Al4 Cu1 Mn3 (P4/mmm), neutral Mn-on-Cu antisite defect, supercell of 32 atoms | DFT (PBEsol) (remark: doubtful) | density of states within about 0.4 eV of the Fermi level: 0.564 states/eV per atom | spin polarisation near the Fermi level: -29.31 % | net spin moment of the cell: 25.83 μB | largest spin moment on one atom: 2.373 μB
Hf6C (P-31m), Si substituting for C, 1 in 4 | r2SCAN meta-GGA | density of states within about 0.4 eV of the Fermi level: 0.755 states/eV per atom
Mg4NiCu2 (R-3m), Zn substituting for Ni, 1 in 4 | r2SCAN meta-GGA | density of states within about 0.4 eV of the Fermi level: 0.335 states/eV per atom
Al3 Cu2 Ni1 Zr3 (P31m), Ag at the Cu position, 1 of 6 replaced | mBEEF | density of states within about 0.4 eV of the Fermi level: 0.553 states/eV per atom
In1 Pt1 Zr1 (F-43m), neutral Pt-site vacancy, supercell of 24 atoms | r2SCAN+SOC | density of states within about 0.4 eV of the Fermi level: 0.969 states/eV per atom
O4 Pt1 Rb3 (I4/mmm) | HSE12s (remark: doubtful: the run may have ended in a false, metastable or unconverged electronic or spin state) | density of states within about 0.4 eV of the Fermi level: 0.648 states/eV per atom
Fe9PtNi2 (P4/mmm), neutral Fe vacancy (next to 9 Fe, 2 Ni and 2 Pt), 24-atom cell | r2SCAN meta-GGA | density of states within about 0.4 eV of the Fermi level: 0.692 states/eV per atom | spin polarisation near the Fermi level: -61.68 % | net spin moment of the cell: 51.83 μB | largest spin moment on one atom: 2.968 μB
Ag2 Cu1 Se4 Sn1 (I-4), Au at the Cu position, 1 of 4 replaced | rev-vdW-DF2 | density of states within about 0.4 eV of the Fermi level: 0.530 states/eV per atom
C5 Ta2 W3 (P-6m2) | DFT (PBEsol) | density of states within about 0.4 eV of the Fermi level: 0.414 states/eV per atom
Ti2RhPtCu2Al2 (P-4m2) | r2SCAN+SOC | density of states within about 0.4 eV of the Fermi level: 0.519 states/eV per atom
C7 Nb2 Ta4 V1 (R3m), Si at the C position (site 6 of 7), Si doping level: 4.76% | r2SCAN+SOC | density of states within about 0.4 eV of the Fermi level: 0.360 states/eV per atom
4H(b)-tantalum(IV) selenide, Na at the Ta position (site 2 of 2), Na doping level: 25% | HSE06+D3(BJ) | density of states within about 0.4 eV of the Fermi level: 0.452 states/eV per atom
Ag2 Au10 Ca1 (P-1), Li at the Ag position, 1 of 4 replaced | r2SCAN+SOC (remark: doubtful) | density of states within about 0.4 eV of the Fermi level: 0.257 states/eV per atom
Z phase (NbCrN), vanadium at the Nb position, V doping level: 25% | OFR2 | density of states within about 0.4 eV of the Fermi level: 0.449 states/eV per atom
Cr3Si-type Ti3Pt, In at the Ti position, 1 of 24 replaced | r2SCAN+SOC | density of states within about 0.4 eV of the Fermi level: 1.088 states/eV per atom
Se4 Te2 V3 (Cm) | r2SCAN+D3(BJ) | density of states within about 0.4 eV of the Fermi level: 0.558 states/eV per atom | energy of mixing from VTe2 and VSe2 in the C2/m structure: -3.602 meV/atom
Sc4Ag2ZnAl (R-3m), neutral Ag-on-Sc antisite (14-fold site), 32-atom cell | HSEsol | density of states within about 0.4 eV of the Fermi level: 0.507 states/eV per atom
ordered In0.625Ga0.375Te (I4/mmm) | MS-B86bl | density of states within about 0.4 eV of the Fermi level: 0.400 states/eV per atom
Hf1 N2 Ti1 Zr2 (Amm2) | r2SCAN meta-GGA | density of states within about 0.4 eV of the Fermi level: 0.469 states/eV per atom
Cu2 Hg1 Se1 Sn1 Te3 (Cm), As at the Se position, 1 of 4 replaced | HSE06 hybrid DFT | density of states within about 0.4 eV of the Fermi level: 0.203 states/eV per atom
ordered AlAs0.5Sb0.5 (C2/m) | DFT-LDA | density of states within about 0.4 eV of the Fermi level: 0.380 states/eV per atom
Ge1 Si10 Sn3 (Cm), Bi at the Si position (site 9 of 10), 1 of 50 replaced | r2SCAN+SOC | density of states within about 0.4 eV of the Fermi level: 0.122 states/eV per atom
MoAl2Cu3 (C2) | r2SCAN meta-GGA | density of states within about 0.4 eV of the Fermi level: 0.577 states/eV per atom
Ba2 Br1 Cl1 Cu1 O2 (Fmm2) | DFT-LDA | density of states within about 0.4 eV of the Fermi level: 0.219 states/eV per atom